DFT results

Crystal & Case & Functional & Remark & Result \\
\hline
amorphous 1:1:2 indium-gallium-zinc oxide & In atom (with a share of the trapped electrons; neighbours O at 2.19, 2.22, 2.23 and 2.42 Å; nearest metal Zn at 2.85 Å; 3.47 Å from the defect) at an O vacancy holding one H (charge -1; as H on metal; the missing O was bonded to 1 In, 1 Ga and 2 Zn; nearest metals Zn at 2.0 Å, Ga at 2.0 Å, In at 2.1 Å, Zn at 2.3 Å and Zn at 3.4 Å) & r2SCAN ΔSCF & not checked against measurements; a learned potential made the glass; it may ionize in a larger cell; metals trap two of the electrons, and in HSE06 such forms are almost never as stable as charge +1; without the cell's charged background, about 0.2 eV higher per unit of positive charge & In 3d core-level binding energy shift relative to the In average in the defect-free film -0.55 eV \\
a-InGaZnO4 at a low density of 5.53 g/cm³ & In atom (with a share of the trapped electrons; neighbours O at 2.14, 2.21, 2.24 and 2.36 Å; nearest metal Ga at 2.80 Å; 1.82 Å from the defect) at an O vacancy (charge 0; the missing O was bonded to 1 In, 1 Ga and 1 Zn; nearest metals Ga at 1.6 Å, In at 1.8 Å, Zn at 1.9 Å, Zn at 3.1 Å and Zn at 3.1 Å) & LAK ΔSCF on r2SCAN geometries & not checked against measurements; a learned potential made the glass; includes a lasting rearrangement of the glass & In 3d core-level binding energy shift relative to the In average in the defect-free film -0.38 eV \\
amorphous 2:1:1 indium-gallium-zinc oxide & In atom (with a share of the trapped electrons; neighbours O at 2.09, 2.26 and 2.32 Å; nearest metal Zn at 2.60 Å; 3.84 Å from the defect) at interstitial H (charge -1; as a hydroxyl; nearest metals Ga at 2.4 Å, Zn at 2.5 Å, In at 2.6 Å, Zn at 2.7 Å and Ga at 3.1 Å) & r2SCAN ΔSCF & not checked against measurements; a learned potential made the glass; metals trap two of the electrons, and in HSE06 such forms are almost never as stable as charge +1; includes a lasting rearrangement of the glass; without the cell's charged background, about 0.2 eV higher per unit of positive charge & In 3d core-level binding energy shift relative to the In average in the defect-free film 0.00 eV \\
amorphous In-Ga-O with In:Ga = 1:1 & In atom (neighbours O at 2.03, 2.06, 2.15, 2.17 and 2.21 Å; nearest metal Ga at 3.17 Å), pristine structure from quench run 1 & HSE06 ΔSCF on r2SCAN geometries & not checked against measurements; a learned potential made the glass & In 3d core-level binding energy shift relative to the In average in the defect-free film -0.09 eV \\
amorphous In-Ga-O with In:Ga = 3:1 & In atom (neighbours O at 2.03, 2.08, 2.11, 2.12 and 2.31 Å; nearest metal In at 3.19 Å; 2.42 Å from the defect) at an O vacancy (charge +2; the missing O was bonded to 4 In; nearest metals In at 2.4 Å, In at 2.5 Å, In at 2.6 Å, In at 3.1 Å and In at 3.2 Å) & HSE06 ΔSCF on r2SCAN geometries & not checked against measurements; a learned potential made the glass; includes a lasting rearrangement of the glass; without the cell's charged background, about 0.2 eV higher per unit of positive charge & In 3d core-level binding energy shift relative to the In average in the defect-free film -0.01 eV \\
amorphous 3:1:2 indium-gallium-zinc oxide & In atom (with a share of the trapped electrons; neighbours O at 2.15, 2.22 and 2.49 Å; nearest metal Zn at 2.96 Å; 3.93 Å from the defect) at interstitial H (charge -1; as a hydroxyl; nearest metals Zn at 2.4 Å, Zn at 2.4 Å, Zn at 2.6 Å, In at 2.6 Å and In at 2.7 Å) & HSE06 ΔSCF on r2SCAN geometries & not checked against measurements; a learned potential made the glass; it may ionize in a larger cell; metals trap two of the electrons, and in HSE06 such forms are almost never as stable as charge +1; without the cell's charged background, about 0.2 eV higher per unit of positive charge & In 3d core-level binding energy shift relative to the In average in the defect-free film -0.98 eV \\
amorphous In-Ga-Zn oxide (In:Ga:Zn = 2:1:2) & In atom (neighbours O at 2.08, 2.09, 2.10, 2.11 and 2.15 Å; nearest metal Ga at 2.95 Å), defect-free, quenched sample 1 & HSE06 ΔSCF on r2SCAN geometries & not checked against measurements; a learned potential made the glass & In 3d core-level binding energy shift relative to the In average in the defect-free film -0.40 eV \\
amorphous 10:1:1 indium-gallium-zinc oxide & In atom (with a share of the trapped electrons; neighbours O at 2.06, 2.15, 2.30 and 2.40 Å; H at 1.75 Å; nearest metal Ga at 3.24 Å; 1.75 Å from the defect) at an O vacancy holding one H (charge -1; as H on metal; the missing O was bonded to 3 In; nearest metals Ga at 1.6 Å, In at 2.1 Å, In at 2.1 Å, In at 2.2 Å and In at 3.9 Å) & LAK ΔSCF on r2SCAN geometries & not checked against measurements; a learned potential made the glass; it may ionize in a larger cell; metals trap two of the electrons, and in HSE06 such forms are almost never as stable as charge +1; without the cell's charged background, about 0.2 eV higher per unit of positive charge & In 3d core-level binding energy shift relative to the In average in the defect-free film -0.06 eV \\
amorphous 2:2:1 indium-gallium-zinc oxide & metal atom (of those within 4 Å) whose 1s level changes most at interstitial H (charge +1) & r2SCAN ΔSCF & not checked against measurements; a learned potential made the glass; without the cell's charged background, about 0.2 eV higher per unit of positive charge; some sites include a lasting rearrangement of the glass & In 3d XPS binding-energy shift from the element's average in the defect-free film (lowest of 11 sites occupied by In) -0.19 eV; E_b(In 3d, highest of 11 In sites) − E_b(In 3d, defect-free film mean) 0.69 eV; average In 3d chemical shift for indium bonded to 5 O (7 sites, relative to the mean indium binding energy in the defect-free film) 0.37 eV; average In 3d chemical shift for indium bonded to 6 O (4 sites, relative to the mean indium binding energy in the defect-free film) 0.03 eV; Zn 2p ⟨ΔE_b⟩ over 10 Zn sites (zero at the mean Zn binding energy of the film without defects) 0.13 eV; Zn 2p XPS binding-energy shift from the element's average in the defect-free film (lowest of 10 sites occupied by Zn) -0.27 eV \\
a-Al2O3/a-In3GaZn2O8 stack & In atom (bonded to 5 O at 2.06 to 2.31 Å and 1 F at 2.27 Å; bonded to the added F; 6.6 Å into the amorphous In3GaZn2O8 from the interface) at an O vacancy with added 2 F (charge 0; 6.6 Å into the amorphous In3GaZn2O8 from the interface) in a stack & PBEsol ΔSCF on HSE06 geometries & atoms' shifts narrowly missed their lab check; one small model of the interface; includes a wider rearrangement of the stack & In 3d core-level shift (CLS) referenced to the same atom in the defect-free cell 0.37 eV; In 3d initial-state shift referenced to the same atom without the defect 0.31 eV; ΔE_B^final(In 3d), screening term only, vs. the same atom without the defect 0.06 eV \\
amorphous 4:2:3 indium-gallium-zinc oxide & In atom (neighbours O at 2.02, 2.13, 2.17, 2.26 and 2.31 Å; H at 1.92 Å; nearest metal Ga at 3.10 Å; 1.92 Å from the defect) at an O vacancy holding one H (charge +1; as H on metal; the missing O was bonded to 3 In and 1 Zn; nearest metals In at 2.1 Å, In at 2.3 Å, Zn at 2.3 Å, In at 2.4 Å and Zn at 3.2 Å) & LAK ΔSCF on r2SCAN geometries & not checked against measurements; a learned potential made the glass; without the cell's charged background, about 0.2 eV higher per unit of positive charge & In 3d core-level binding energy shift relative to the In average in the defect-free film -0.04 eV \\
amorphous In2O3 & In atom (with a share of the trapped electrons; neighbours O at 2.10, 2.12, 2.18 and 2.30 Å; nearest metal In at 2.87 Å; 5.38 Å from the defect) at interstitial H (charge -1; as a hydroxyl; nearest metals In at 2.6 Å, In at 2.7 Å, In at 3.0 Å, In at 3.1 Å and In at 3.2 Å) & LAK ΔSCF on r2SCAN geometries & not checked against measurements; a learned potential made the glass; it may ionize in a larger cell; metals trap two of the electrons, and in HSE06 such forms are almost never as stable as charge +1; includes a lasting rearrangement of the glass; without the cell's charged background, about 0.2 eV higher per unit of positive charge & In 3d core-level binding energy shift relative to the In average in the defect-free film -0.40 eV \\
amorphous In-Ga-O with In:Ga = 1:2 & In atom (neighbours O at 2.13, 2.13, 2.20, 2.23 and 2.34 Å; H at 1.84 Å; nearest metal Ga at 3.03 Å; 1.84 Å from the defect) at interstitial H (charge -1; as H on metal; nearest metals In at 1.8 Å, Ga at 2.1 Å, Ga at 3.1 Å, Ga at 3.4 Å and Ga at 3.7 Å) & HSE06 ΔSCF on r2SCAN geometries & not checked against measurements; a learned potential made the glass; usually not the lowest form at this charge; without the cell's charged background, about 0.2 eV higher per unit of positive charge & In 3d core-level binding energy shift relative to the In average in the defect-free film -0.74 eV \\
amorphous 5:1:6 indium-gallium-zinc oxide & In atom (neighbours O at 2.13, 2.18, 2.24, 2.27 and 2.27 Å; H at 1.84 Å; nearest metal Zn at 2.85 Å; 1.84 Å from the defect) at interstitial H (charge -1; as H on metal; nearest metals In at 1.8 Å, Zn at 2.2 Å, Zn at 2.5 Å, Zn at 3.2 Å and In at 3.3 Å) & r2SCAN ΔSCF & not checked against measurements; a learned potential made the glass; usually not the lowest form at this charge; without the cell's charged background, about 0.2 eV higher per unit of positive charge & In 3d core-level binding energy shift relative to the In average in the defect-free film -0.53 eV \\
amorphous In-Zn-O with In:Zn = 2:1 & In atom (with a share of the trapped electrons; neighbours O at 2.09, 2.11 and 2.18 Å; nearest metal In at 3.06 Å; 2.81 Å from the defect) at interstitial H (charge -1; as a hydroxyl; nearest metals Zn at 2.5 Å, Zn at 2.6 Å, In at 2.6 Å, In at 2.6 Å and In at 2.8 Å) & HSE06 ΔSCF on r2SCAN geometries & not checked against measurements; a learned potential made the glass; it may ionize in a larger cell; metals trap two of the electrons, and in HSE06 such forms are almost never as stable as charge +1; includes a lasting rearrangement of the glass; without the cell's charged background, about 0.2 eV higher per unit of positive charge & In 3d core-level binding energy shift relative to the In average in the defect-free film -0.14 eV \\
amorphous 5:1:3 indium-gallium-zinc oxide & In atom (neighbours O at 2.10, 2.11, 2.12, 2.12 and 2.17 Å; nearest metal In at 3.03 Å), pristine structure from quench run 2 & LAK ΔSCF on r2SCAN geometries & not checked against measurements; a learned potential made the glass & In 3d core-level binding energy shift relative to the In average in the defect-free film -0.04 eV \\
amorphous In-Ga-Zn oxide (In:Ga:Zn = 1:1:4) & In atom (neighbours O at 2.10, 2.13, 2.13, 2.17 and 2.19 Å; nearest metal Ga at 2.98 Å; 2.29 Å from the defect) at an O vacancy (charge +2; the missing O was bonded to 1 In, 1 Ga and 1 Zn; nearest metals In at 2.3 Å, Zn at 2.5 Å, Ga at 2.7 Å, In at 3.4 Å and In at 3.5 Å) & LAK ΔSCF on r2SCAN geometries & not checked against measurements; a learned potential made the glass; without the cell's charged background, about 0.2 eV higher per unit of positive charge & In 3d core-level binding energy shift relative to the In average in the defect-free film 0.33 eV \\
amorphous In-Ga-Zn oxide (In:Ga:Zn = 4:1:1) & In atom (with a share of the trapped electrons; neighbours O at 2.14, 2.15, 2.20 and 2.22 Å; nearest metal In at 3.02 Å; 1.61 Å from the defect) at an O vacancy (charge 0; the missing O was bonded to 4 In; nearest metals In at 1.6 Å, In at 2.0 Å, In at 2.2 Å, In at 2.6 Å and Ga at 3.7 Å) & r2SCAN ΔSCF & not checked against measurements; a learned potential made the glass; it may ionize in a larger cell & In 3d core-level binding energy shift relative to the In average in the defect-free film -0.46 eV \\
amorphous In-Ga-O with In:Ga = 2:1 & In atom (with a share of the trapped electrons; neighbours O at 2.15, 2.23, 2.24, 2.27 and 2.31 Å; nearest metal In at 2.79 Å; 1.99 Å from the defect) at an O vacancy (charge 0; the missing O was bonded to 3 In and 1 Ga; nearest metals In at 1.7 Å, In at 2.0 Å, Ga at 2.2 Å, In at 2.7 Å and Ga at 3.3 Å) & r2SCAN ΔSCF & not checked against measurements; a learned potential made the glass; includes a lasting rearrangement of the glass & In 3d core-level binding energy shift relative to the In average in the defect-free film 0.03 eV \\
amorphous In-Zn oxide (In:Zn = 5:1) & In atom (with a share of the trapped electrons; neighbours O at 2.16, 2.18, 2.26, 2.33 and 2.62 Å; nearest metal In at 2.76 Å; 2.53 Å from the defect) at interstitial H (charge -1; as a hydroxyl; nearest metals In at 2.5 Å, In at 2.6 Å, In at 2.6 Å, In at 2.7 Å and In at 3.0 Å) & LAK ΔSCF on r2SCAN geometries & not checked against measurements; a learned potential made the glass; it may ionize in a larger cell; metals trap two of the electrons, and in HSE06 such forms are almost never as stable as charge +1; includes a lasting rearrangement of the glass; without the cell's charged background, about 0.2 eV higher per unit of positive charge & In 3d core-level binding energy shift relative to the In average in the defect-free film -0.40 eV \\
amorphous 1:3:2 indium-gallium-zinc oxide & In atom (with a share of the trapped electrons; neighbours O at 2.11, 2.19 and 2.33 Å; nearest metal Ga at 2.99 Å; 2.05 Å from the defect) at an O vacancy holding one H (charge -1; as H on metal; the missing O was bonded to 2 In and 1 Ga; nearest metals Ga at 1.8 Å, In at 1.8 Å, In at 2.0 Å, Ga at 3.2 Å and Ga at 3.2 Å) & LAK ΔSCF on r2SCAN geometries & not checked against measurements; a learned potential made the glass; it may ionize in a larger cell; metals trap two of the electrons, and in HSE06 such forms are almost never as stable as charge +1; without the cell's charged background, about 0.2 eV higher per unit of positive charge & In 3d core-level binding energy shift relative to the In average in the defect-free film -0.95 eV \\